Computed values

Compound; Space group; Case; Method; Remark; Result
aqueous GeF₃-OGe(OH)₃ + HF + H₃O⁺ reaction (Ge–O cleavage, GeO₂ cluster model); -; associative reaction path, 1 M etchant as a preformed complex, 3 added explicit waters; LC-ωPBE-D3(BJ)/SMD//B3LYP-D4; this method missed its lab check; "Gibbs energy change ΔG for forming the prereaction complex from the separated reactants at 25 °C 34.7 kJ mol⁻¹; free energy of intermediate 1 (adduct) at 25 °C with respect to the separated reactants -1.7 kJ mol⁻¹; relative Gibbs energy of TS2 (Ge-F formation and H transfer, 25 °C, separated reactants = 0) 23.2 kJ mol⁻¹; Gibbs free energy of the second intermediate (adduct) relative to the separated reactants at 25 °C -30.7 kJ mol⁻¹; Gibbs energy of the third reaction intermediate (adduct) minus the summed Gibbs energies of the individual reactants at 25 °C -26.0 kJ mol⁻¹; Gibbs free energy of TS4 (Ge–O cleavage and H transfer) relative to the separated reactants at 25 °C 11.3 kJ mol⁻¹"
180° wall between polar domains on the (11-20) plane of wurtzite MgTe; -; armchair inversion domain boundary; r²SCAN+rVV10; not checked against measurements; "domain wall formation energy (DWE) 86.1 mJ/m²; activation energy per unit area for moving the entire domain wall one step 85.8 mJ/m²; field for barrierless sideways motion of the domain wall as a whole at T = 0 K 20 MV/cm; ΔP between the adjacent domains 87.7 μC/cm2"
decomposition of surface-bound NH₂N to surface-bound NHN and hydrogen adatom on Ir(211); -; -; harmonic transition-state theory on rev-vdW-DF2; this method missed its lab check on barriers; "200 °C forward rate constant, log10(k/s⁻¹) 5.8; 300 °C forward rate constant, log10(k/s⁻¹) 6.9; 400 °C forward rate constant, log10(k/s⁻¹) 7.7; log10 of the reverse reaction rate per site in s⁻¹ at unit coverages and 300 °C 3.0"
diamond cubic elemental silicon; No. 227; complex formed by B on a lattice site and Pt on a lattice site, charge state 0, Cs symmetry, close to C3v; RPBE at r²SCAN's lattice; -; average B–Si bond length (3 bonds of the defect B, 64-site supercell, single k-point) 2.079 angstrom
gaseous FeH(CO)4⁺; -; singlet, cation of: tetracarbonylhydridoiron; ωB97M-V//ωB97X-D3(BJ); -; S–T gap E_triplet − E_singlet (without ZPVE) 0.18 eV
the gas-phase silylation AlF3 + SiH4 → Al(SiH3)F2 + HF; -; -; ωB97X-D3(BJ); -; "new Al–Si bond length in the first product 2.42 angstrom; BO_Mayer(Al–Si) of the new bond in product 1 0.97; charge on Al in the first product from Hirshfeld population analysis 0.62 e; d(H–F) of the new bond in the second product 0.93 angstrom; Mayer's bond order for the new hydrogen-fluorine bond in the second-listed product 0.97"
alpha-aluminum(III) oxide; -; C interstitial, charge +1, spin 1/2, about C1 symmetry, nucleus: O with 1 C at 1.37 Å and 3 Al at 1.85 to 2.02 Å, 1.37 Å from the atom with the most spin; hybrid DFT (HSE06); this charge is never the stable one; "smallest-magnitude principal value of the ¹⁷O hyperfine tensor 7.03 MHz; ¹⁷O HFC principal value Aii (second largest in magnitude) 8.39 MHz; largest-magnitude principal value of the ¹⁷O hyperfine tensor -33.6 MHz; core-polarisation term of the isotropic ¹⁷O HFCC 8.62 MHz"
gas-phase dissociative electron attachment e⁻ + GeCl4(NMe3) → GeCl3(NMe3) + Cl⁻; -; -; r²SCAN-D4//ωB97X-D3(BJ); not checked against measurements; 0 K thermochemical threshold energy -0.46 eV
gas-phase ion-pair formation e⁻ + BCl2(dmp) → BCl2⁻ + dmp⁺ (rearranged) + e⁻; -; dmp: 3-dimethylaminopropyl; PBE0-D3(BJ)//ωB97X-D3(BJ); not checked against measurements; 0 K thermochemical threshold energy 9.12 eV
added Ni atom in a-CaMgSi₂O₆; -; most stable site in each amorphous cell, cell-averaged; DFT (r2SCAN); "not checked against measurements; a learned potential made the glass"; "(2+/+) CTL above the VBM 2.25 eV; (+/0) CTL above the VBM 3.19 eV; (0/-) CTL above the VBM 3.92 eV"
single gas-phase pair of neutral Na and Ni atoms; -; spin-polarized (unrestricted), lowest state found; scalar-relativistic Hartree-Fock; unlike r2SCAN's; difference between the numbers of majority- and minority-spin electrons at 2.2 Å 3
CH2CHCHCO adsorbed on Ru(0001); -; -; rev-vdW-DF2; this method missed its lab check; "adsorbate binding energy (negative = attractive) -3.33 eV; formation energy referenced to gas-phase CH₄, H₂O and H₂ 3.09 eV"
single gas-phase pair of neutral Mo and Ag atoms; -; lowest electronic state found, relative to the separated-atom limit; scalar-relativistic MP2; not checked against measurements; "interaction potential at an internuclear distance of 0.4 Å 5475.7 eV; interaction potential at an internuclear distance of 0.5 Å 2848.7 eV; interaction potential at an internuclear distance of 0.6 Å 1633.8 eV; interaction potential at an internuclear distance of 0.7 Å 962.4 eV; interaction potential at an internuclear distance of 0.8 Å 561.3 eV; interaction potential at an internuclear distance of 0.9 Å 334.3 eV"
the gas-phase dissociative electron attachment e⁻ + Mn(MeCp)(CO) → Mn(MeCp)⁻ + CO; -; -; PBE0-D3(BJ)//ωB97X-D3(BJ); not checked against measurements; 0 K thermochemical threshold energy 0.30 eV
amorphous In-Ga-Zn-O (In:Ga:Zn = 2:2:1); -; "O atom (bonded to 2 In and 1 Ga; 3.95 Å from the defect) at interstitial H (charge +1; as a hydroxyl; nearest metals In at 2.4 Å, In at 2.6 Å, Ga at 2.7 Å, In at 3.1 Å and In at 3.3 Å)"; HSE06 on r²SCAN geometries; "such values missed their lab check; a learned potential made the glass; includes a lasting rearrangement of the glass"; NQCC C_Q for ¹⁷O 5.50 MHz
clean W(110) surface; -; "surface W atom (bonded to 10 W, and to N of the adsorbate; level with the adsorbate-free surface's top heavy atom) beside reacted N2O (split into N2 (on W) and O (on W)), coverage 0.88 × 10¹⁴ cm⁻²"; r²SCAN on r²SCAN+rVV10 geometries; other products may be lower; "Bader effective charge of tungsten in the ground state 0.34 e; final-state partial charge on W from Bader analysis, including the charge of the core hole -0.23 e"
low-density amorphous InGaZnO₄ (5.53 g/cm³); -; "Zn atom (neighbours O at 1.94, 1.98, 2.00, 2.20 and 2.27 Å; H at 1.79 Å; nearest metal Ga at 2.88 Å; 1.79 Å from the defect) at interstitial H (charge 0; as H on metal; nearest metals Zn at 1.8 Å, Zn at 1.8 Å, Zn at 2.8 Å, Ga at 3.1 Å and Ga at 3.1 Å)"; LAK on r²SCAN geometries; "a learned potential made the glass; the structure isn't a minimum in HSE06; the isotropic part lacks core polarization; this form is never the stable one in HSE06"; "isotropic ⁶⁷Zn hyperfine coupling constant -55.9 MHz; zinc-67 principal hyperfine parameter A of smallest magnitude -41.1 MHz; ⁶⁷Zn hyperfine principal value (intermediate in magnitude) -49.1 MHz; ⁶⁷Zn hyperfine principal value (largest in magnitude) -77.6 MHz"
clean ruthenium (0001) versus OH-terminated amorphous SiO₂ (4.1 OH/nm²); -; "initial uptake of (diisopropylamino)silane after the inhibitor aniline (100 Pa; a layer with a one-molecule gap in each cell wherever it stays), precursor pressure at the surface 10 Pa"; transition-state theory on r²SCAN+rVV10 (no better than guessing on published processes); "this method missed its lab check on sticking probabilities; first steps on ideal surfaces, not a film's selectivity; one patch of a glass that a learned potential made; the reference surface relaxed to a lower form; the slab has a lower form; this approach missed its lab check on selectivity; uptake on Ru(0001) may be too high"; "base-10 logarithm of the uptake rate on Ru(0001) relative to SiO₂ at 150 °C 0.0; base-10 logarithm of the uptake rate on Ru(0001) relative to SiO₂ at 250 °C 0.4; base-10 logarithm of the uptake rate on Ru(0001) relative to SiO₂ at 350 °C 1.2"
gaseous IrH2Cl; -; name: chlorodihydridoiridium; ωB97M-V//ωB97X-D3(BJ); -; "Ir 5d character of the added electron's orbital in the geometry-optimised anion 86 %; Cl 3p character of the added electron's orbital in the geometry-optimised anion 12 %; RMS radius of the excess-electron orbital in the relaxed anion 1.4 angstrom"
hydroxylated monoclinic ZrO2(-111), with 4.5 bridging OH per nm²; -; "reaction Ru(tmm)(CO)3 → Ru(tmm)(CO)2* + CO (Ru(tmm)(CO)3 = tricarbonyl(trimethylenemethane)ruthenium) at a full inhibitor layer of butanal (bound by butanal + H* → C4H9O*; 3.0 per nm²), less one molecule per cell,, 1.33 nm² cell, gas at 10 Pa"; transition-state theory on HSE06-D3(BJ)//r²SCAN+rVV10; "not checked against measurements; with estimated vibrations"; "activation energy of the reaction from the adsorbed state, from the local Arrhenius slope at 250 °C 2.01 eV; common logarithm of the forward reaction rate coefficient (per second, from the adsorbed state) at 250 °C -6.3; log10 of the reverse rate constant in s⁻¹ at 250 °C 10.4; log10 γ (γ = reaction probability per collision) at 250 °C -15.1"
surface step SiF₃CH₃(ads) → SiF₂CH₃(ads) + F(ads) on CsCl-structured RuSi(110) with mixed Ru/Si termination; -; -; harmonic transition-state theory on RPBE//rev-vdW-DF2; the reactant is unbound in this method, so this means little; "200 °C forward rate constant, log10(k/s⁻¹) -4.3; 300 °C forward rate constant, log10(k/s⁻¹) -1.5; 400 °C forward rate constant, log10(k/s⁻¹) 0.5"
Ir_Ti in a-Ru₅₀Ti₅₀; -; average over sites; DFT (r2SCAN); a learned potential made the glass; "net Bader charge of Ir -1.15 e; Bader atomic volume of Ir 19.7 Å^3; magnetic moment of Ir 0.0 Bohr magnetons; shortest interatomic distance from Ir 2.47 angstrom"
(10-12) symmetric tilt boundary about the [1-210] axis in hexagonal close-packed Re; -; -; RPBE; not checked against measurements; W_sep (work of separation) 5.63 J/m2
amorphous In-Ga-Zn oxide (In:Ga:Zn = 5:1:3); -; "In atom (neighbours O at 2.11, 2.17, 2.17, 2.18, 2.29 and 2.32 Å; nearest metal Zn at 3.25 Å; 5.1 Å from the defect) at an O vacancy (charge +1; the missing O was bonded to 3 In and 1 Zn; nearest metals In at 1.9 Å, In at 2.1 Å, In at 2.7 Å, Zn at 2.7 Å and In at 3.6 Å)"; LAK on r²SCAN geometries; "a learned potential made the glass; it may ionize in a larger cell; this form is never the stable one in HSE06"; "s-projected atomic spin population (PAW sphere) 0.002 electrons; p component of the local spin magnetization in the PAW sphere 0.001 electrons; local d spin magnetization in the PAW sphere 0.001 electrons"